Simulation summary

PET-OMat-S (machine-learned potential) gives Mn substituting for Hf in Hf3VC4 in Pm-3m (1 in 12) a substitutional energy of 3.32 eV. HSE06 gives an arsenic-for-nitrogen substitution (AsN) in hexagonal Ti3ZnN in P63/mmc (1-in-6 replacement) a substitutional energy of 5.22 eV. vdW-DF-cx predicts that a strontium-for-barium substitution (SrBa) in monoclinic BaZnIn4 in P21/m (1-in-4 replacement) (remark: doubtful: it includes the strain energy of another functional's geometry) has a substitutional energy of 0.23 eV. HSE06 predicts that a gold-for-manganese substitution (AuMn) in tetragonal manganese mononitride in I4/mmm (1-in-16 replacement) (remark: doubtful: the cell isn't fully relaxed) has a substitutional energy of 5.56 eV. r2SCAN+rVV10 predicts that Mn substituting for Nb (site 1 of 2) in Nb3Ni5Sb5 in P1 (1 in 6) has a substitutional energy of 1.29 eV. LAK predicts that an arsenic-for-nitrogen substitution (AsN) (site 1 of 3) in orthorhombic Mg2LaTaN4 in Pmn21 (1-in-16 replacement) (remark: doubtful: it includes the strain energy of another functional's geometry) has a substitutional energy of 1.80 eV. r2SCAN+D3(BJ) gives a zirconium-for-bismuth substitution (ZrBi) (site 1 of 2) in monoclinic Sr2Bi2O5 in P21/m (1-in-8 replacement) (remark: doubtful: it includes the strain energy of another functional's geometry) a substitutional energy of -4.39 eV. HSE06 predicts that a sulfur-for-selenium substitution (SSe) (site 2 of 2) in monoclinic ordered In0.5Al0.5Se in Cc (1-in-16 replacement) (remark: doubtful: it includes the strain energy of another functional's geometry) has a substitutional energy of -0.24 eV. BEEF-vdW gives a bismuth-for-selenium substitution (BiSe) (site 3 of 4) in trigonal NbSn4S6Se4 in P3m1 (1-in-12 replacement) (remark: doubtful: it includes the strain energy of another functional's geometry) a substitutional energy of 0.70 eV. r2SCAN-L predicts that a magnesium-for-scandium substitution (MgSc) (3-fold site) in orthorhombic Sc3P in Pnma (1-in-24 replacement) (remark: doubtful: it includes the strain energy of another functional's geometry) has a substitutional energy of 0.63 eV. PBEsol predicts that Cu substituting for Mg (site 1 of 3) in K2Mg3SiP4 in C2 (1 in 9) has a substitutional energy of 1.52 eV. PET-OMat-S (machine-learned potential) gives an iron-for-nickel substitution (FeNi) (next to 6 Au and 6 Ni) in trigonal Ni7Au2 in P-31m (1-in-21 replacement) a substitutional energy of -0.12 eV.